- regular silicon-oxygen bond near the interface of amorphous La$_2$O$_3$ on amorphous SiO$_2$, 2.7 Å into the amorphous SiO2 from interface 1, total charge 0, reaction: among the atoms of Si-O + HF, a step that breaks La-F, La-O, La-O, La-O, La-F, O-Si and O-H and forms La-O, La-O, La-O, La-O, La-H, O-H and Si-F: HISS (remark: one path at one site in one model; a more direct path may be much lower; may include a change elsewhere in the stack; the top is that of the reactants' approach, before the bond breaks; not checked against measurements) energy of the transition state relative to the neutral site alone and HF in the gas -0.38 eV